We ran r2SCAN with HSE06's shift on amorphous As24Ge13Te63 (remark: a learned potential made the glass; this method failed a lab check: Tauc gap, between like materials) and found that its calculated Tauc gap is 0.693 eV.